{"formula": "Rb₂TeSeS₄", "sg": "P1, triclinic", "case": "-2.4% uniaxial deformation along [001]", "xc": "r2SCAN", "electron effective mass m* [m_0]": 0.88}
{"formula": "MgCd₂HgSe₄", "sg": "P3m1, trigonal", "xc": "r2SCAN", "harmonic mean of the directional hole effective masses [m_0]": 0.245, "GH [GPa]": 15.04, "Young's modulus E in the Hill approximation [GPa]": 41.07, "elastic modulus C11 [GPa]": 72.02, "elastic modulus C12 [GPa]": 43.53}